First-principles data

Compound  System  Theory  Remark  Result
α-cristobalite SiO2(101) with 4.9 NH2 per nm²  etch step (*O)3Si(NH2) + HF(g) → (*O)2SiF(NH2) + *OH (HF breaking the Si-O back bond, with a neighbouring group of the surface as the proton's relay), 1.63 nm² cell  rev-vdW-DF2//r2SCAN+rVV10  r2SCAN+rVV10 missed its lab check on barriers; the surface is metastable, as it has a lower form  activation barrier (from the adsorbed state) 1.39 eV; transition-state energy (relative to the separated reactants) 0.72 eV; reverse barrier 0.88 eV
bare Si(111), with adatoms and rest atoms (2×2)  etch step CH3F(g) → CH3 (on 1 Si) + F (on 1 Si) (CH3F breaking its C-F bond), 1.54 nm² cell  r2SCAN+rVV10  not checked against measurements  activation barrier (from the adsorbed state) 0.59 eV; transition-state energy (relative to the separated reactants) 0.31 eV; reverse barrier 4.24 eV; overall barrier (largest rise from any state to a later one) 0.59 eV
Cl-Ge(100) surface (2×1, 1 Cl on each dimer atom)  etch step (*Ge)2(*GeCl)GeCl + Br2(g) → (*Ge)2GeBrCl + *GeBrCl (Br2 breaking the Ge-Ge dimer bond), lateral cell size: 1.28 nm²  RPBE//r2SCAN+rVV10  r2SCAN+rVV10 missed its lab check on barriers; a lower path may exist  activation barrier (from the adsorbed state) 1.15 eV; transition-state energy (relative to the separated reactants) 1.28 eV; reverse barrier 0.77 eV